crystal; space group; functional; remark; ratio of bulk modulus to shear modulus; v_l [km s⁻¹]; transverse wave speed c_T [km s⁻¹]; v_m [km s⁻¹]; Debye temperature (Θ_D) [K]; theoretical minimum κ_L [W/m·K]
Bi5Fe2O12; C2/m; r²SCAN+U; -; 2.80; 4.75; 2.34; 2.62; 327; 0.92
Sn3Ni; P6_3/m; r2SCAN; metallic, and in good metals electrons carry most of the heat; 1.91; 3.74; 2.07; 2.31; 246; 0.56
InAuMgLa; F-43m; r2SCAN; metallic, and in good metals electrons carry most of the heat; 4.75; 3.20; 1.30; 1.47; 150; 0.38
PdNb4Ta5; P4/mmm; r2SCAN; metallic, and in good metals electrons carry most of the heat; 3.70; 4.51; 2.01; 2.27; 259; 0.70
Al2Zn4Mg; I4/mmm; r2SCAN; metallic, and in good metals electrons carry most of the heat; 2.83; 4.77; 2.34; 2.62; 310; 0.83
Ga2CoHf; I4mm; r2SCAN; metallic, and in good metals electrons carry most of the heat; 1.89; 5.00; 2.79; 3.10; 376; 0.97
ScPdCa2O6; P2_1/c; r2SCAN; -; 2.18; 7.53; 4.02; 4.49; 587; 1.7
InAsO4; I4_1/amd; r2SCAN; -; 2.50; 6.33; 3.23; 3.62; 470; 1.4
YRh7; Fm-3m; r2SCAN; metallic, and in good metals electrons carry most of the heat; 1.85; 5.83; 3.27; 3.64; 441; 1.1
Ti2MnFeIr2Ga2; P-4m2; r2SCAN; metallic, and in good metals electrons carry most of the heat; 2.62; 4.85; 2.44; 2.74; 338; 0.93
VCuO3; Im-3; r2SCAN; -; 2.20; 8.24; 4.38; 4.90; 691; 2.1
VPdTe4; Cm; r²SCAN+rVV10; metallic, and in good metals electrons carry most of the heat; 2.26; 2.83; 1.49; 1.67; 168; 0.37
ErAl2; Fd-3m; r2SCAN; metallic, and in good metals electrons carry most of the heat; 1.27; 5.41; 3.35; 3.69; 408; 0.93
ZnSc2S; Cmcm; r2SCAN; metallic, and in good metals electrons carry most of the heat; 1.80; 6.16; 3.48; 3.87; 436; 1.0
SrP5; P21/m; r2SCAN; metallic, and in good metals electrons carry most of the heat; 1.66; 4.81; 2.78; 3.09; 325; 0.72
LuOBr; P4/nmm; r²SCAN+rVV10; -; 1.46; 3.27; 1.96; 2.17; 240; 0.55